At the optB88-vdW//rev-vdW-DF2 level, the reaction CH2CCC* → CH2C* + C2* on Ni/Si-terminated NiSi(111) precovered with 13.0 Si per nm² (1.16 nm² cell) (remark: the same calculation in rev-vdW-DF2 missed its lab check on clean surfaces' barriers; the surface itself rearranges) shows a reaction barrier measured from the adsorbed reactant of 1.48 eV and an Ea,rev (from separately adsorbed products) of 1.28 eV.
According to rev-vdW-DF2, the reaction CHC(CH)O* → CHC(C)O* + H* on Ru(10-15) (remark: this method missed its lab check) has a reaction barrier measured from the adsorbed reactant of 0.41 eV.
According to r²SCAN+rVV10//rev-vdW-DF2, the reaction IrCl* → Ir* + Cl* on Ir(111) precovered with 7.8 CO per nm² (simulation cell of 1.03 nm² in the surface plane) (remark: the same calculation in rev-vdW-DF2 missed its lab check on clean surfaces' barriers; the layer rearranges into a higher form than its reference, and a lower one may exist) has a reaction barrier measured from the adsorbed reactant of 1.32 eV, an Ea,rev (from separately adsorbed products) of 0.56 eV and a coverage-induced shift of the transition-state energy from its clean-surface value, both relative to the gas phase of 0.86 eV.
At the r²SCAN+rVV10//rev-vdW-DF2 level, the reaction CH3* → CH2* + H* on Mo(110) (remark: the same calculation in rev-vdW-DF2 missed its lab check) shows a reaction barrier measured from the adsorbed reactant of 0.68 eV.
According to optB88-vdW//rev-vdW-DF2, the reaction cyclo[CH2CH2CH2CHCH]* → cyclo[CH2CH2CHCHCH]* + H* on Al/Ni-terminated NiAl(110) (remark: the same calculation in rev-vdW-DF2 missed its lab check) has a reaction barrier measured from the adsorbed reactant of 1.24 eV and an energy of the activated complex relative to the reactant in the gas phase of 0.65 eV.
According to r²SCAN+rVV10//rev-vdW-DF2, the dissociation of cyclo[C(CH2CH3)(SiH2)CHCHCHCH]* into cyclo[C(CH2CH3)(SiH)CHCHCHCH]* and H* on the Si-terminated IrSi(011) surface (axes b < a < c) (remark: the same calculation in rev-vdW-DF2 missed its lab check; the saddle has no imaginary mode on a rigid slab) has a reaction barrier measured from the adsorbed reactant of 0.28 eV.
At the rev-vdW-DF2 level, *OOH → *OH + *O over W(110) (remark: this method missed its lab check; the saddle is mainly another motion than the bond's breaking) shows a reaction barrier measured from the adsorbed reactant of 0.00 eV.
At the optB88-vdW//rev-vdW-DF2 level, Rh(C2H4)(CO)2* dissociation into Rh(CO)2* and C2H4* on Rh(111) (remark: the same calculation in rev-vdW-DF2 missed its lab check; DFT didn't follow the whole path) shows a reaction barrier measured from the adsorbed reactant of 0.72 eV.
At the rev-vdW-DF2 level, PH3(a) → PH2(a) + H(a) on RhAl(110)-Al/Rh (remark: this method missed its lab check; the saddle is mainly another motion than the bond's breaking) shows a reaction barrier measured from the adsorbed reactant of 0.15 eV and an energy of the activated complex relative to the reactant in the gas phase of -1.44 eV.
At the r²SCAN+rVV10//rev-vdW-DF2 level, *AlH2Cl → *AlH2 + *Cl over Cu(111) (remark: the same calculation in rev-vdW-DF2 missed its lab check) shows a reaction barrier measured from the adsorbed reactant of 0.48 eV and an energy of the activated complex relative to the reactant in the gas phase of -1.63 eV.
According to rev-vdW-DF2, the reaction HN(CH3)2* → CH3NHCH2* + H* on Si-terminated MnP-type RhSi(011) (axes b < a < c) (remark: this method missed its lab check) has a reaction barrier measured from the adsorbed reactant of 1.41 eV and an energy of the activated complex relative to the reactant in the gas phase of -0.19 eV.
According to rev-vdW-DF2, the transfer of one oxygen atom from adsorbed MoO2Cl2 to the Mo/N-terminated β-Mo2N(001) surface to leave adsorbed MoOCl2 (remark: this method missed its lab check; it probably has a faster way to split) has a reaction barrier measured from the adsorbed reactant of 1.68 eV and an energy of the activated complex relative to the reactant in the gas phase of -3.76 eV.